compound & symmetry & case & functional & average volume per atom [Å3/atom] \\
\hline
La4Se3SCl4 & Pm & +1.2% biaxial strain in the (001) plane & PBEsol & 24.3 \\